dipotassium hexafluoronickelate(110) surface (Fm-3m), t_film = 11.4 Å by PBEsol -> γ_surf 0.19 J m⁻²
BaIr2As2(100) surface (I4/mmm), t_film = 8.1 Å by BEEF-vdW -> DOS within ~0.2 eV of EF 0.329 states/eV per atom
Nb3Br8 (P-3m1), sheet, 1 layer by LDA -> DOS within ~0.2 eV of EF 0.506 states/eV per atom
YBiO3 (C2/c), Pb substituting for Bi, 1 in 8 by optPBE-vdW -> M_tot per cell 1 Bohr magnetons, maximum local spin moment 0.197 Bohr magnetons
iron diantimonide(010) surface (Pnnm), t_film = 6.4 Å by PET-OMat-S (machine-learned potential) -> γ_surf 0.88 J m⁻²
NaCl-type plutonium bismuthide(110) surface, t_film = 11.1 Å by PBEsol (remark: not the ground state) -> net magnetization 2.59 μB per atom
SrCa3Mg4 (P4/mmm), neutral Sr-on-Mg antisite defect, 32-atom host supercell by r²SCAN (remark: doubtful: the result may have an error that comes from the set-up or the analysis) -> average outward breathing displacement of the defect's nearest neighbours 0.078 Å
hexagonal close-packed elemental barium(10-10) surface, t_film = 15.0 Å by optB88-vdW (remark: doubtful: it includes the strain energy of another functional's geometry) -> γ_surf 0.42 J m⁻²
La2CoNiO6 (R-3), (11-20) surface, 8.1 Å film by r²SCAN -> DOS within ~0.2 eV of EF 0.195 states/eV per atom, maximum local spin moment 2.345 Bohr magnetons
Cd2Zn2S3Se (Amm2), P atom occupying a S lattice site (site 2 of 2), 1/12 substitution by r²SCAN -> theoretical largest Eg near the Fermi energy 1.577 eV, theoretical occupied-unoccupied gap 0.000 eV
Ta2NbW3 (C2/m), Hf atom occupying a Ta lattice site (site 2 of 3), 1/12 substitution by LDA -> DOS within ~0.4 eV of EF 0.765 states/eV per atom
In5P2As2Sb(010) surface (Cm), t_film = 8.6 Å by mBEEF -> ionization potential (IP) 5.34 eV
1T-stannic selenide (P-3m1), Rh atom occupying a Sn lattice site, 1/9 substitution by rev-vdW-DF2 (remark: doubtful: it includes the strain energy of another functional's geometry) -> substitution energy -0.18 eV
NbIr2Cu, film, in (100) orientation,, ~8 Å slab cut parallel to the {110} planes of the tetragonal parent structure by rev-vdW-DF2 -> DOS within ~0.2 eV of EF 0.877 states/eV per atom
SrCa2ZnN (Pmmm), C atom occupying a N lattice site, 1/6 substitution by r²SCAN -> substitution energy 3.35 eV
CaSn2Se3(010) surface (C2/m), t_film = 6.3 Å by PET-OMat-S (machine-learned potential) -> γ_surf 0.48 J m⁻²
BaTaRuAs2 (I-4m2), Sn atom occupying an As lattice site, 1/10 substitution by PBEsol -> DOS within ~0.4 eV of EF 0.533 states/eV per atom
chalcopyrite AISe(110) surface, t_film = 6.4 Å by r²SCAN -> theoretical band gap 1.74 eV [experiment: bulk AgInSe2 (chalcopyrite, I-42d): band gap = 1.24 eV (direct)]
Ru3Rh5 (Pmm2) by BEEF-vdW -> DOS within ~0.4 eV of EF 1.277 states/eV per atom
Sr2YAgSe4 (P2/m) by r²SCAN -> theoretical band gap 1.09 eV
LiAuS2(100) surface (C2/m), t_film = 13.4 Å by HSE06 -> γ_surf 0.16 J m⁻²
V3Ni2(110) surface (I4/mmm), t_film = 5.3 Å by BLYP (remark: doubtful: it includes the strain energy of another functional's geometry) -> γ_surf 2.22 J m⁻²
FeNi4 (C2/m), (100) surface, 10.7 Å film by PBEsol -> net magnetization 1.05 μB per atom
Hg3STe2(100) surface (Imm2), t_film = 8.9 Å by PET-OMat-S (machine-learned potential) -> γ_surf 0.09 J m⁻²
CaZnPtGe2(100) surface (I-4m2), t_film = 6.2 Å by HSE06 (remark: doubtful) -> DOS within ~0.2 eV of EF 0.282 states/eV per atom
In2Al2PSb3 (Cm), (010) surface, 10.9 Å film by HSEsol (remark: doubtful: it includes the strain energy of another functional's geometry) -> γ_surf 0.60 J m⁻²
BaPdZn2 (Cmcm) by HSE06 (remark: doubtful: it includes the strain energy of another functional's geometry) -> formation energy from the elements -0.51 eV/atom
MgScRhPd, (110) film, about 11 Å thick, with Cd for the outermost Mg by PBEsol -> DOS within ~0.2 eV of EF 0.438 states/eV per atom
ScSbO4 (C2/c), neutral Sc monovacancy, 24-atom host supercell by DD-RSH-CAM (remark: doubtful) -> theoretical largest Eg near the Fermi energy 1.401 eV
InB2NSb2 (Cm) by vdW-DF3-opt1 (remark: doubtful: the average over energy may be far from the value at the Fermi level itself, and can even change the other way) -> DOS within ~0.4 eV of EF 0.101 states/eV per atom
V6Au(10-10) surface (R-3), t_film = 16.1 Å by HSE06 (remark: doubtful: it includes the strain energy of another functional's geometry) -> γ_surf 2.51 J m⁻²
Mg3ZnAl(110) surface (C2/m), t_film = 16.7 Å by r²SCAN -> DOS within ~0.2 eV of EF 0.392 states/eV per atom